Computed values

We ran rev-vdW-DF2 on the reaction MoO2(acac)2* → MoO2(CH3C(O)CHC(CH2)O)(acac)* + H* on Mo(321) precovered with 5.4 CH3 per nm² (1.67 nm² cell, acac: acetylacetonate) (remark: a stray imaginary mode, so a lower structure may lie near; the layer rearranges into a higher form than its reference, and a lower one may exist; the search may have missed a lower arrangement of the layer) and found that its C-H distance in the transition state (breaking bond) is 1.54 Å, its magnitude of the transition state's imaginary frequency (rigid slab) is 1038 cm-1, its net Bader charge on the adsorbate in the transition state is -3.55 e and its zero-point correction to the forward barrier is -0.17 eV. When an O atom (of a hydroxyl; neighbours In at 2.30 Å (which has 6 O), In at 2.31 Å (6 O); H at 0.975 Å; 0.98 Å from the defect) at interstitial H (charge -1; as a hydroxyl; nearest metals In at 2.7 Å, In at 2.8 Å, Zn at 2.9 Å, In at 3.2 Å and In at 3.3 Å) in amorphous In-Ga-Zn-O (In:Ga:Zn = 10:1:1) is calculated with LAK ΔSCF on r2SCAN geometries (remark: a learned potential made the glass; it may ionize in a larger cell; metals trap two of the electrons, and in HSE06 such forms are almost never as stable as charge +1; without the cell's charged background, about 0.2 eV higher per unit of positive charge), the core-level O 1s binding-energy shift (relative to its element's mean in the defect-free film) is 1.01 eV. When In on P's site in zinc-blende InP (F-43m) (charge 0, spin 1, about C3v symmetry) is calculated with r2SCAN on HSE06 geometries, the net spin on all the In atoms is 1.22 electrons and the net spin on all the P atoms is 0.78 electrons. We ran one-shot HSE06 on r2SCAN+rVV10 orbitals and geometries on a free-standing (011) slab of nonpolar orthorhombic (Pbcn) Hf0.5Zr0.5O2 with 8 cation layers (indices in the a, b, c = 4.9, 5.7, 5.2 Å setting, Hf/Zr alternating plane by plane, after adsorption of 3 H2O per side per 38 Å² cell) (remark: this method missed its lab check; sensitive to the arrangement of H; the k-mesh can miss a band edge) and found that its ionisation energy (from the bulk band edge, face with the higher vacuum level) is 7.50 eV and its ionisation energy (from the bulk band edge, face with the lower vacuum level) is 7.25 eV. We ran DFT (r2SCAN) on a scandium-on-aluminum substitution adjacent to a scandium-on-aluminum substitution in wurtzite aluminum nitride (P6_3mc, hexagonal) (charge state 0) and found that its Bader charge of Al (one atom 3.8 Å from the defect's centre) is 2.40 e, its Bader charge of Al (one atom 4.1 Å from the defect's centre) is 2.40 e, its Bader charge of N (one atom 4.3 Å from the defect's centre) is -2.40 e, its Bader charge of Al (mean over 2 atoms 4.4 Å from the defect's centre) is 2.40 e and its Bader charge of Al (one atom 6.2 Å from the defect's centre) is 2.40 e. We ran optB86b-vdW on r2SCAN geometries on Os migration by the vacancy mechanism in Rh (Fm-3m) (on Rh's site, paired with a vacancy of Rh) and found that its magnetic moment of Os (at the transition state) is 0 μB. When an ordered monolayer of the thiol C8H18S (R-SH → RS* + H*, R = octyl, H* on a surface anion) on bare β-Ga2O3(010) (coverage 2.91 molecules nm⁻², 2 per surface cell) is calculated with optB88-vdW on rev-vdW-DF2 geometries (remark: this kind of calculation missed its lab check; such changes were mostly too negative), the change in work function on coating (the step in the vacuum level, with no band bending) is -1.10 eV. When a W atom (bonded to 1 O at 2.03 Å, 8 W at 2.58 to 3.26 Å and 1 Al at 3.22 Å; 2.1 Å from the defect's centre; in the electrode's outer plane) at an O vacancy (1.4 Å outside the electrode's outer plane) in a stack of metal-insulator-metal stack (amorphous Al2O3, W(110) electrodes, O excess of 6.2 atoms/nm²) is calculated with PBEsol ΔSCF on r2SCAN geometries (remark: atoms' shifts narrowly missed their lab check; one small model of the interface; the stack has a lower, rebuilt form), the core-level W 4f binding-energy shift (relative to the same atom without the defect) is -0.32 eV, the initial-state part of the W 4f shift (relative to the same atom without the defect) is -0.37 eV and the final-state (screening) part of the W 4f shift (relative to the same atom without the defect) is 0.05 eV. We ran r2SCAN-D4//ωB97X-D3(BJ) on the prereaction complex for gas-phase formation of Al(C2H5)I2 and C2H6 from Al(C2H5)2I and HI by protonolysis (multiplicity: singlet) (remark: not checked against measurements) and found that its enthalpy at 298 K relative to the separated reactants is -22.5 kJ/mol. We ran PBEsol on HSE06 geometries on Cu on Zn's site next to S on O's site in wurtzite ZnO (P63mc) (charge +2, spin 1/2, about C1 symmetry, nucleus: S with 1 O at 1.65 Å, 1 Cu at 2.18 Å and 2 Zn at 2.38 to 2.41 Å, part of the defect, 2.18 Å from the atom with the most spin) and found that its quadrupole coupling eQVzz/h of ³³S is -41.8 MHz and its net spin on the atom (in its Voronoi cell) is 0.219 electrons. When rutile-type TiO2 with 1 Sr and 2 Ta substituted on the Ti sublattice per 16-formula-unit cell (configuration: lowest energy found, geometry: stress-free, space group: P1, axes: ideal rutile with a ≤ b, single domain, 0 K, fixed strain) is calculated with DFT (PBEsol) (remark: the same calculation in r2SCAN+rVV10 missed its lab check; the rutile cell can't hold a distortion that may lower it; the cell is polar, so this may be a frozen ferroelectric's response; undoped rutile TiO2 comes out much too soft), the mean static permittivity is 153, the static permittivity along a is 127, the static permittivity along b is 134 and the static permittivity along c is 198. When a titanium-on-silicon substitution adjacent to a scandium-on-silicon substitution in 4H-silicon carbide (P6_3mc, hexagonal) (4H polytype, charge -1, on the Si site with 4 C at 1.88 to 1.89 Å, atom: Sc with 4 C at 2.10 to 2.14 Å, part of the defect) is calculated with PBEsol ΔSCF on r2SCAN geometries (remark: such values missed their lab check, which had only other elements), the core-level Sc 2p binding-energy shift (relative to Sc on Si's site at charge -1) is 0.06 eV. When an unsupported Ø 0.92 nm nanowire with [110] axial orientation, made of cubic triniobium aluminide (Pm-3n, cubic) (28 atoms/cell, cell formula Al7Nb21) is calculated with DFT (r2SCAN) (remark: this method missed its lab check on elements' work functions; magnetic here, unlike the bulk, perhaps spuriously), the work function is 3.49 eV. We ran DFT (r2SCAN) on an O vacancy in amorphous InGaZnO4 of low density (4.75 g/cm³) (Fermi level at the conduction band minimum, against ½O2) (remark: a learned potential made the glass; not checked against measurements) and found that its standard deviation over samples of the formation energy at the most stable site (charge +2) is 0.13 eV. We ran DFT (r2SCAN) on an O atom (bonded to 2 Ga and 1 Zn; 3.16 Å from the defect) at an O vacancy holding one H (charge +1; as H on metal; the missing O was bonded to 3 Ga; nearest metals Ga at 1.8 Å, Ga at 2.1 Å, Ga at 2.9 Å, Ga at 3.1 Å and Ga at 3.7 Å) in a-Ga-Zn-O (cation ratio Ga:Zn = 5:1) (remark: not checked against measurements; a learned potential made the glass; includes a lasting rearrangement of the glass; without the cell's charged background, about 0.2 eV higher per unit of positive charge; with the core hole its sign may differ) and found that its initial-state O 1s binding-energy shift (relative to its element's mean in the defect-free film) is -0.28 eV and its initial-state O 1s binding-energy shift (relative to the same atom without the defect) is -0.09 eV. When a lithium interstitial adjacent to a carbon-on-oxygen substitution in quartz (silicon dioxide) (P3_221, trigonal) (total magnetic moment 1 μB for q = +2 and 2 μB for q = +1, metastable configuration at q = +1) is calculated with hybrid DFT (HSE06) (remark: one charge is never the lowest (negative U); the pair isn't bound at some charges; one vibration describes it poorly; such values missed their lab check), the Huang Rhys factor (charge +2, from the geometry of charge +1) is 55, the effective phonon energy (charge +2, along the +2/+1 configuration coordinate) is 32 meV, the effective phonon energy (charge +1, along the +2/+1 configuration coordinate) is 21 meV and the emission width at 0 K (hole capture at charge +1) is 0.50 eV.